Compound  Symmetry  Case  Functional  Remark  Result
Sc2TaCo  Imm2  +2% biaxial strain in the (010) plane, other dimensions held  DFT-LDA  -  density of states within about 0.2 eV of the Fermi energy 1.053 states/eV per atom; mean carrier speed at the Fermi energy 2.321 10⁵ m/s
Co3Pt2  P-3m1  +1.5% biaxial strain in the (0001) plane, other dimensions held  WC  -  density of states within about 0.2 eV of the Fermi energy 1.028 states/eV per atom; spin polarisation near the Fermi level -39.13 %; highest spin magnetic moment among all atomic sites 1.890 Bohr magnetons
Ag4TeS5  I4/m  at 5 GPa  DFT (PBEsol)  -  density of states within about 0.2 eV of the Fermi energy 0.442 states/eV per atom
MoCr2Ge  Ama2  -3% biaxial strain in the (010) plane, other dimensions held  DFT (PBEsol)  -  density of states within about 0.2 eV of the Fermi energy 0.650 states/eV per atom; strain energy per atom 46.97 meV per atom; avg. in-plane stress (+ = tension) -20.88 GPa
AgCuAu3Sn3  P3m1  -  DFT (PBEsol)  -  density of states within about 0.2 eV of the Fermi energy 0.386 states/eV per atom
Sr6IrO  P-31m  on the lattice of Ba6IrO  DFT (PBEsol)  doubtful: the average over energy may be far from the value at the Fermi level itself, and can even change the other way  density of states within about 0.2 eV of the Fermi energy 0.690 states/eV per atom
B2 TiRu  Pm-3m  -1% uniaxial strain along [111]  SCAN+rVV10  -  density of states within about 0.2 eV of the Fermi energy 0.217 states/eV per atom; mean carrier speed at the Fermi energy 7.058 10⁵ m/s; strain energy per atom 1.103 meV per atom; uniaxial stress (tension positive) -2.572 GPa
Ti3IrPd2Ge2Si  Amm2  -  DFT-LDA  -  density of states within about 0.2 eV of the Fermi energy 0.744 states/eV per atom
Ta4Au  Fmmm  +1.6% biaxial strain in the (001) plane  optB88-vdW  -  density of states within about 0.2 eV of the Fermi energy 0.934 states/eV per atom
Ca2PdAu3In2  P3m1  at 1 GPa  r2SCAN meta-GGA  -  density of states within about 0.2 eV of the Fermi energy 0.452 states/eV per atom
RaSr2RhO5  Immm  on the lattice of BaSr2RhO5  HSE06 hybrid DFT  doubtful: the k-mesh, or the interpolation on it, may be too coarse  density of states within about 0.2 eV of the Fermi energy 0.108 states/eV per atom
CuCoAl2  P4/mmm  -  DFT (PBEsol)  -  density of states within about 0.2 eV of the Fermi energy 0.523 states/eV per atom; mean carrier speed at the Fermi energy 4.716 10⁵ m/s; Hill shear modulus 72.41 GPa; VRH-averaged elastic modulus E 189.1 GPa; stiffness matrix element C11 298.8 GPa; stiffness matrix element C12 52.05 GPa
K2Sc2Bi2S  I4/mmm  -  rVV10  -  density of states within about 0.2 eV of the Fermi energy 0.222 states/eV per atom
MnB4  Pnnm  -  AM05  -  density of states within about 0.2 eV of the Fermi energy 0.206 states/eV per atom; spin polarisation near the Fermi level -12.13 %; highest spin magnetic moment among all atomic sites 0.537 Bohr magnetons
Cd2SeTe  -  2D sheet  rMS-RPBEl  -  density of states within about 0.2 eV of the Fermi energy 0.187 states/eV per atom
CrPt5  P4/mmm  -  DFT (PBEsol)  doubtful: the average over energy may be far from the value at the Fermi level itself, and can even change the other way  density of states within about 0.2 eV of the Fermi energy 1.239 states/eV per atom
Co4Fe3Ni  P-4m2  at 12 GPa  DFT-LDA  doubtful  density of states within about 0.2 eV of the Fermi energy 1.670 states/eV per atom; spin polarisation near the Fermi level -0.35 %; highest spin magnetic moment among all atomic sites 1.165 Bohr magnetons; magnetocrystalline anisotropy per atom (positive favours an easy axis over an easy plane) -0.008 meV per atom; K_MCA (> 0 for an easy axis) -0.131 MJ/m³; local orbital moment on the most magnetic species 0.036 Bohr magnetons
FeAl4  I4/m  -  r2SCAN meta-GGA  -  density of states within about 0.2 eV of the Fermi energy 0.450 states/eV per atom
TiAg  Pm-3m  on the lattice of TiCo  WC  -  density of states within about 0.2 eV of the Fermi energy 1.526 states/eV per atom; mean carrier speed at the Fermi energy 2.864 10⁵ m/s
GeSi6C  Amm2  +0.75% uniaxial strain along [001]  optB86b-vdW  -  density of states within about 0.2 eV of the Fermi energy 0.088 states/eV per atom
VNi2Zn3  P4/mmm  on the lattice of NbNi2Zn3  HISS  -  density of states within about 0.2 eV of the Fermi energy 0.384 states/eV per atom
Zr6CrSb2  P-62m  -  optB86b-vdW  -  density of states within about 0.2 eV of the Fermi energy 0.917 states/eV per atom
FePt6Ag  P4/mmm  -  SCAN  doubtful  density of states within about 0.2 eV of the Fermi energy 0.709 states/eV per atom
Pt7Cu  Fm-3m  +1% biaxial strain in the (001) plane  rMS-RPBEl  -  density of states within about 0.2 eV of the Fermi energy 1.199 states/eV per atom